First-principles data

cobalt pentlandite (Co9S8), -3% [001] uniaxial strain, lateral dimensions fixed; r²SCAN; mean distance to the nearest neighbour 2.103 Å; shortest distance from Co to its first shell of neighbours 2.057 Å; longest distance from Co to its first shell of neighbours 2.446 Å
InGaSSe, nanosheet, uniaxial strain of +2.4% in the sheet plane, transverse to the shortest primitive vector; GGA-PBE; mean distance to the nearest neighbour 2.533 Å; height between the outermost atoms 5.012 Å; shortest distance from S to its first shell of neighbours 2.438 Å; longest distance from S to its first shell of neighbours 2.470 Å; transverse strain in the plane -0.539 %